Calculated properties

* Co4AsP3S4 (Cm): PET-OMat-S (machine-learned potential) formation energy -0.53 eV/atom
* Li2MgTiO4(100) surface (I-4m2), 4.0 Å film: HSEsol calculated smallest direct gap 5.453 eV
* Ba3TaTi2O9 (P-3m1): SevenNet-0 (machine-learned potential) bulk modulus 146 GPa
* RuCuAl4(101) surface (P4/nbm), 11.7 Å film: PBEsol surface energy 1.55 J/m2
* Ba2Pt, (11-20) film, about 9 Å thick, with Pd for the outermost Pt: HSE06 (remark: doubtful) work function 2.29 eV
* barium hydride nitride(11-20) surface (P-3m1), 7.7 Å film: SCAN ionization energy 1.61 eV
* filled β-Mn-type Mo3Ni2N, neutral C(i) center, 24-atom cell: r2SCAN (remark: doubtful: the average over energy may be far from the value at the Fermi level itself, and can even change the other way) density of states within about 0.4 eV of the Fermi level 0.528 states/eV per atom
* Y6Ge2SbSe3 (P-1), neutral Sb(Y) center (next to 1 Ge, 2 Sb and 3 Se), 36-atom cell: r²SCAN+D3(BJ) density of states within about 0.4 eV of the Fermi level 0.206 states/eV per atom
* NaBa3SbO6 (R-3c): r2SCAN lattice constant a 10.28 Å, lattice constant c 11.95 Å
* GdZnAsO(100) surface (P4/nmm), 5.9 Å film: PBEsol+SOC electron affinity 3.35 eV
* Ag5Sn (Cmmm), (100) surface, 6.3 Å film: EV93 density of states within about 0.2 eV of the Fermi level 0.401 states/eV per atom
* Ta2W2C3Si(010) surface (C2/m), 6.1 Å film: TM density of states within about 0.2 eV of the Fermi level 0.482 states/eV per atom